Simulation summary

transition-state theory on ωB97M-V//r2SCAN+rVV10 run on model SiOCH: methylated a-SiO2, 2.8 Si-CH3 nm⁻², 1.4 OH nm⁻², (ethylcyclopentadienyl)(pyrrolyl)ruthenium adsorbed on a full inhibitor layer of bis(dimethylamino)dimethylsilane (bound by SiMe2(NMe2)2 + H* → SiC4H12N* + C2H7N; 0.7 per nm²), A = 1.45 nm², P = 10 Pa (remark: not checked against measurements; one patch of a glass that a learned potential made; the slab may have a lower form; with estimated vibrations) finished: log10(equilibrium coverage) of the molecularly adsorbed species at 250 °C, as a fraction of sites and with reactions neglected = -7.3